Computed values

At the MACE-MPA-0 (machine-learned potential) level, HfGeO4 (hafnium germanate) (P-421m, No. 113) shows a ΔH_f of -2.67 eV/atom.
At the DFT-LDA level, wolframite-type magnesium molybdate shows an effective mass of electrons of 1.52 m_e.
At the DFT-LDA level, Cd(Zn)^× in ordered Cd0.5Zn0.5Se (I-42d, No. 122) (32-atom cell, from the pure elements) shows a formation energy of 0.39 eV.
According to DFT (PBEsol), a (101)-cut slab of Ti5Sb3 (about 7 Å thick, with Zr for the outermost Ti) has a vacuum work function of 3.74 eV.
According to r²SCAN+D3(BJ)-ATM, ZrS2I2 (P-1, No. 2) (remark: doubtful: it includes the strain energy of another functional's geometry) has a ΔH_f of -1.30 eV/atom.
At the r²SCAN+SOC level, V(Ba)^× (8-fold site) in Ba2Bi (I4/mmm, No. 139) (30-atom cell) shows a DOS within ~0.4 eV of E_F of 0.448 states/eV per atom.
At the HISS level, Al(W) in bcc tungsten (1 in 32) shows a DOS within ~0.4 eV of E_F of 0.263 states/eV per atom.
According to DFT-LDA, a (110)-oriented surface of Pb6S5Te (P2/m, No. 10) (3.7 Å film) has an E_vac − E_CBM of 4.13 eV.
At the DFT (r2SCAN) level, a (110)-oriented surface of ordered GaP0.5Sb0.5 (I-42d, No. 122) (8.2 Å film) shows an E_vac − E_CBM of 3.97 eV.
According to optB88-vdW, the (100) surface of NbWGe2Si2 (C2/m) (12.2 Å film) (remark: doubtful: it includes the strain energy of another functional's geometry) has a specific surface energy of 1.60 J/m².
According to SCAN0, Y(Ba) in BaH5O3Cl (P4/nmm, No. 129) (1 in 4) (remark: doubtful: the moment doesn't fit the electron count, so bands are partly filled on this k-mesh) has a computed largest spacing between adjacent energy levels near the Fermi level of 6.060 eV, a computed E_gap (HOMO-LUMO) of 0.000 eV, a total spin moment m_s of the cell of 0.750 Bohr magnetons and a highest spin moment of any atom of 0.488 Bohr magnetons.
At the SevenNet-l3i5 (machine-learned potential) level, a neutral In-on-Ca antisite in Ba4CaInAl5 (P-6m2) (44-atom cell, from the pure elements) shows a formation energy of 0.11 eV.
According to DFT (r2SCAN), ordered ZrMo0.25W0.75Si (C2/m, No. 12) (remark: doubtful: the cell and its end members may not have kept one structure) has a mixing energy relative to ZrMoSi and ZrWSi in the I4/mmm structure of 0.25 meV per atom.
At the vdW-DF-cx level, MgZrIrAl (F-43m, No. 216) shows a direction-averaged hole mass m_h (harmonic mean) of 0.613 m_e.
At the DFT (r2SCAN) level, a (10-10)-oriented surface of TiCu2Al (P63/mmc, No. 194) (10.6 Å film) shows a DOS within ~0.2 eV of E_F of 0.535 states/eV per atom.
According to vdW-DF3-opt2, ZrI2Cl (Amm2) (remark: doubtful: it includes the strain energy of another functional's geometry) has a ΔH_f of -1.51 eV/atom.